Computed values

Compound; Space group; Case; Functional; Remark; Result
isomerization of cyclic C(CC)CCHCHCH(ads) to CCHCHCHCCC(ads) over Al/Co-terminated CoAl (110); -; -; rev-vdW-DF2; not checked against measurements; reaction energy for separately adsorbed reactants and products 0.21 eV
transfer of the (CH3)3CN ligand from adsorbed W((CH3)3CN) to the W(110) surface, giving W* and (CH3)3CN*; -; -; rev-vdW-DF2; "this method puts whole depositions too far uphill; a bond is so stretched that an adsorbate may be little more than its pieces; a ligand is bound by another atom than usual"; reaction energy for separately adsorbed reactants and products -0.18 eV
loss of one H atom from adsorbed RuH(PF3)3 to the Ru(0001) surface, leaving Ru(PF3)3* and H*; -; -; harmonic transition-state theory on r²SCAN+rVV10//rev-vdW-DF2; the same calculation in rev-vdW-DF2 missed its lab check on barriers; "decadic logarithm of the forward rate coefficient in s⁻¹ at 200 °C 11.4; decadic logarithm of the forward rate coefficient in s⁻¹ at 300 °C 11.6; decadic logarithm of the forward rate coefficient in s⁻¹ at 400 °C 11.8; common logarithm of the rate constant of the back reaction in s⁻¹ per site, at 300 °C and unit coverages 10.1"
N on O's site in amorphous InGaZnO4 (cooled at 3 K/ps); -; at an O site originally bonded to Ga at 1.84 Å, In at 2.06 Å, In at 2.12 Å; DD-PBE0; "a learned potential made the glass; not checked against measurements, and a related check on crystals missed; a single hole may be bound too weakly; one site in one model"; "(+/0) defect level below the bottom of the conduction band 1.59 eV; (0/-) defect level below the bottom of the conduction band 1.27 eV; (+/0) defect level above the top of the valence band 2.00 eV; (0/-) defect level above the top of the valence band 2.33 eV"
amorphous SiO2 with 4.1 OH per nm²; -; "bis(ethylcyclopentadienyl)ruthenium adsorbed on a full inhibitor layer of dichlorodimethylsilane (bound by SiMe2Cl2 + H* → SiC2H6Cl* + HCl; 2.8 per nm²), 1.45 nm² cell, gas at 10 Pa"; transition-state theory on ωB97M-V//r²SCAN+rVV10; "not checked against measurements; one patch of a glass that a learned potential made; the slab has a lower form; with estimated vibrations"; log10 of the equilibrium fractional coverage by the intact molecule at 250 °C, ignoring reactions -8.1
gas-phase dissociative ionization e⁻ + SnMe3(NHtBu) → SnMe3 + NHtBu⁺ (rearranged) + 2 e⁻; -; -; B2GP-PLYP-D3(BJ)//ωB97X-D3(BJ); not checked against measurements; reaction threshold energy from thermochemistry at 0 K 8.01 eV
loss of one O atom from adsorbed MoO2Cl to the Mo(110) surface, leaving MoOCl* and O*; -; -; rev-vdW-DF2; this method missed its lab check; E_TS − E_IS, with the adsorbed reactant as initial state 0.37 eV
interstitial Cl in amorphous In-Ga-Zn oxide (In:Ga:Zn = 5:1:3); -; charge -1, as a chloride ion, with Cl bonded to Zn at 2.24 Å, Zn at 2.62 Å, In at 2.64 Å; DFT-r2SCAN; a learned potential made the glass; "ω_max of the defect (harmonic, host fixed) 282 cm⁻¹; net atomic charge of that Cl from Bader analysis -0.65 e"
atomic Br adsorbed on Si-terminated hexagonal MoSi2(10-11); -; -; r²SCAN+rVV10//rev-vdW-DF2; "the same calculation in rev-vdW-DF2 missed its lab check; the surface itself rearranges"; "binding energy to the surface (negative if bound) -3.28 eV; formation energy relative to HBr(g) and H2(g) -1.59 eV"
indium phosphide; F-43m; under [100] uniaxial tensile stress; DFT-r2SCAN; -; "interatomic distance of the most elongated In-P neighbor pair at 12.5% strain in tension 2.609 Å; interatomic distance of the most elongated In-P neighbor pair at 15% strain in tension 2.624 Å; interatomic distance of the most elongated In-P neighbor pair at 17.5% strain in tension 2.640 Å; interatomic distance of the most elongated In-P neighbor pair at 20% strain in tension 2.658 Å; interatomic distance of the most elongated In-P neighbor pair at 22.5% strain in tension 2.678 Å; interatomic distance of the most elongated In-P neighbor pair at 25% strain in tension 2.698 Å"
rutile titanium dioxide; P42/mnm; complex formed by H at an interstitial site and H at an interstitial site, charge +2, atom: Ti with 6 O at 1.83 to 2.15 Å, 2.4 Å from the defect; PBEsol ΔSCF on r²SCAN geometries; such values missed their lab check, which had only other elements; Ti 2p binding energy shift with respect to the pristine bulk -0.11 eV
amorphous In-Ga-Zn-O (In:Ga:Zn = 4:1:1); -; "O atom (bonded to 2 In and 1 Ga; 3.51 Å from the defect) at an O vacancy (charge 0; the missing O was bonded to 2 In and 1 Ga; nearest metals In at 1.6 Å, In at 1.8 Å, Ga at 2.8 Å, In at 3.2 Å and In at 3.9 Å)"; DFT-r2SCAN; "not checked against measurements; a learned potential made the glass; includes a lasting rearrangement of the glass; with the core hole its sign may differ"; "initial-state contribution to the O 1s binding energy shift from the average over O atoms in the defect-free film -0.46 eV; initial-state ΔBE(O 1s) vs. the same atom without the defect -0.13 eV"
loss of one Cl atom from adsorbed Al(CH3)3Cl to the Rh(211) surface, leaving Al(CH3)3* and Cl*; -; -; harmonic transition-state theory on RPBE//rev-vdW-DF2; "a pose with a barely broken bond is lower; the saddle is mainly another motion than the bond's breaking; further bonds break past the saddle"; "decadic logarithm of the forward rate coefficient in s⁻¹ at 200 °C 12.4; decadic logarithm of the forward rate coefficient in s⁻¹ at 300 °C 12.5; decadic logarithm of the forward rate coefficient in s⁻¹ at 400 °C 12.5"
gaseous TaCl5(AsH3)⁻; -; doublet, anion of: (arsine)pentachlorotantalum; ωB97X-D3(BJ); -; zero-point energy E_ZP 0.845 eV
electron-induced heterolytic cleavage of gas-phase GeI into the Ge cation and the I anion; -; -; r²SCAN-D4//ωB97X-D3(BJ); not checked against measurements; reaction threshold energy from thermochemistry at 0 K 7.97 eV
the reaction Al(CH3CH(CH2)CH3)2(Me-amd)* → Al(CH3CH(CH2)CH3)(Me-amd)* + CH3CH(CH2)CH3* on Al-terminated θ-CuAl2(001); -; Me-amd: N,N'-dimethylacetamidinate; rev-vdW-DF2; this method missed its lab check; "E_TS − E_IS, with the adsorbed reactant as initial state 0.70 eV; TS energy vs. gas-phase reactant -1.22 eV"
RuAl(001)/KNbO3(001)/RuAl(001) capacitor (P4mm film, Ru-terminated electrodes) under short-circuit boundary conditions; -; thickness 17 cation planes, terminated by KO, RuAl in the CsCl structure strained to match the ferroelectric, abrupt junctions, single-domain state; PBEsol on r²SCAN+rVV10 geometries; "not checked against measurements; the electrode is strained by up to 5.8%; sensitive to the k-mesh; carriers spilled into the film in r2SCAN+rVV10, so barriers and fields reflect a pinned band edge, not the interface"; through-thickness electric field in the film (positive along P, negative against it) -1.2 MV/cm
hydroxylated α-Al2O3(0001), with 15.3 bridging OH per nm²; -; "band of the bend of OH bonded to two Al (the highest in wavenumber of 3 such; 6 modes per cell) at the reacting site before the step O-H* + HfCl4 → O-HfCl3* + HCl, 1.4 nm² cell"; r²SCAN+rVV10; such values missed their lab check in r2SCAN+rVV10; "ω_harm (intensity-weighted mean) 921 cm⁻¹; harmonic vibrational frequency upon H-to-D isotopic substitution 694 cm⁻¹"
α-PbO2-type TiO2 with 2 La substituted for Ti and 1 O vacancy per 8 formula units; -; lowest-energy configuration found, zero stress, space group P1; r²SCAN+rVV10; "not checked against measurements; the α-PbO2-type cell is probably only metastable; the α-PbO2-type cell is partly reconstructed; the α-PbO2-type cell's phonons weren't tested"; "smallest lattice constant 4.765 Å; intermediate unit-cell length 5.210 Å; largest unit cell length 5.609 Å; volume per formula unit 34.67 Å³; maximum deviation of the atoms from their ideal crystallographic positions 1.04 Å"
low-density amorphous SiO2 with a single Mg interstitial; -; E_F at midgap; DFT-r2SCAN; "not checked against measurements; the glass is a bond-switching model"; thermodynamically stable charge state 2 e
the gas-phase reaction GaMe2(iBu) → GaMe2 + iBu; -; -; ωB97M-V//PBE0-D3(BJ); not checked against measurements; "enthalpy of bond dissociation at 298 K 302.6 kJ/mol; Gibbs free energy of reaction at 298 K and 1 bar 249 kJ/mol; Gibbs free energy of reaction at 500 K and 1 bar 211 kJ/mol; Gibbs free energy of reaction at 700 K and 1 bar 172 kJ/mol"
substitution step from [WOF2(OH)(H2O)2] + HF to [WOF3(H2O)2] + H2O in water; -; -; r²SCAN-D4/SMD//B3LYP-D4 with 12 explicit outer waters; not checked against measurements, and ωB97M-V/SMD's mean absolute error on binding constants is 1.8 log units; base-10 logarithm of the equilibrium constant at 25 °C 1.1
formation of acac* and Si(CH3)2* from Si(CH3)2(OC(CH3)(CHC(CH3)(O)))* on the (111) surface of nickel; -; acac: acetylacetonate; harmonic transition-state theory on RPBE//rev-vdW-DF2; -; "decadic logarithm of the forward rate coefficient in s⁻¹ at 200 °C 6.8; decadic logarithm of the forward rate coefficient in s⁻¹ at 300 °C 7.9; decadic logarithm of the forward rate coefficient in s⁻¹ at 400 °C 8.7; common logarithm of the rate constant of the back reaction in s⁻¹ per site, at 300 °C and unit coverages 8.4"
a-HfO2 (6.7 OH/nm²); -; "reaction O-H* + HfCp2Me2 → O-Hf(C5H5)2Me* + CH4 (HfCp2Me2 = bis(cyclopentadienyl)dimethylhafnium) at a full inhibitor layer of acetylacetone (enol) (bound by Hacac + OH* → C5H7O2* + H2O; 3.3 per nm²), 1.19 nm² periodic slab, gas held at 10 Pa"; transition-state theory on ωB97M-V//r²SCAN+rVV10; "not checked against measurements; a spectator ligand has slipped on or left its metal; a surface atom is drawn up, over an unknown barrier; an unconfirmed saddle; one patch of a glass that a learned potential made; with estimated vibrations"; "log10 of net reaction events per site per second at 150 °C, disregarding competing reactions -25.4; log10 of net reaction events per site per second at 250 °C, disregarding competing reactions -21.0; log10 of net reaction events per site per second at 350 °C, disregarding competing reactions -18.1"
gas-phase reaction Ti(OEt)4 → TiH(OEt)3 + MeCHO; -; -; transition-state theory on ωB97M(2)//PBE0-D3(BJ); "not checked against measurements; the saddle lies below the separated products"; "log10 of the first-order rate coefficient at the high-pressure limit, in s⁻¹, at 200 °C -9.9; log10 of the first-order rate coefficient at the high-pressure limit, in s⁻¹, at 300 °C -5.9; log10 of the first-order rate coefficient at the high-pressure limit, in s⁻¹, at 400 °C -3.0"
gas-phase dissociative ionization e⁻ + PMe2(OtBu) → PMe(OtBu) + CH3⁺ + 2 e⁻; -; -; B2GP-PLYP-D3(BJ)//ωB97X-D3(BJ); not checked against measurements; reaction threshold energy from thermochemistry at 0 K 12.71 eV
clean copper (111) surface; -; "reaction [C4H10O3P]* + Ru(tmm)(CO)3 → [C4H10O3P]Ru(tmm)(CO)2* + CO (Ru(tmm)(CO)3 = tricarbonyl(trimethylenemethane)ruthenium) at a full inhibitor layer of butylphosphonic acid (bound by BuPO3H2 → PC4H10O3* + ½ H2; 5.4 per nm²), less one molecule per cell,, 1.48 nm² periodic slab, gas held at 10 Pa"; transition-state theory on optB88-vdW//r²SCAN+rVV10; "not checked against measurements; from a constrained structure, not a true saddle; the products lie above the transition state; the reference layer relaxed to a lower form; the top may be a constrained point on the way into the layer; with estimated vibrations"; "Arrhenius activation energy for reaction from the adsorbed state (250 °C) 3.09 eV; log10 of the rate constant from the adsorbed state in s⁻¹ at 250 °C -17.7; log10 of the reaction probability at 250 °C -34.1"
Si(111) with one H on each top Si atom; -; etch step (*Si)SiBr3 + HF(g) + H2O(g) → *SiH + H2O(g) + SiBr3F(g) (HF breaking the last Si-Si back bond, with H2O as the proton's relay), 1.15 nm^2 surface supercell; r²SCAN+rVV10; the saddle covers only a later part of the step; lower bound on the imaginary-mode wavenumber of the transition state 124 cm⁻¹
M-phase (P21/c) ZrO2 (100) film with 4 layers of metal ions and vacuum on both sides; -; clean slab; r²SCAN+rVV10; not checked against measurements; "surface energy σ (mean of both faces) 1.94 J/m2; energy with respect to the bulk monoclinic (P21/c) phase 838.8 meV per cation; magnitude of the vacuum-level step across the film 0.02 eV"
LiRhAl2; Fm-3m; r2SCAN structure; LAK + Boltzmann transport with a constant mean free path; the same calculation in r2SCAN missed its lab check; "apparent Hall density at T = 295 K based on the magnitude of the average R_H 10.5 ×10²² cm⁻³; Hall mobility at 295 K normalized to a 1 nm mean free path 0.709 cm² V⁻¹ s⁻¹"
pair of neutral Be and Zn atoms in vacuum; -; lowest-energy state found, classical scattering from the repulsive branch, Zn incident on Be at rest, as a function of laboratory energy; scalar-relativistic r²SCAN; not checked against measurements; "cross-section for nuclear stopping at an energy of 825 eV 314 eV Å²; cross-section for nuclear stopping at an energy of 2476 eV 500 eV Å²; cross-section for nuclear stopping at an energy of 8255 eV 697 eV Å²; cross-section for nuclear stopping at an energy of 24764 eV 823 eV Å²"
lone C ad-atom directly on TiC(100), with no layer in between; -; -; rev-vdW-DF2; the same calculation in r2SCAN+rVV10 missed its lab check on barriers; minimum activation energy for surface diffusion by hopping 1.219 eV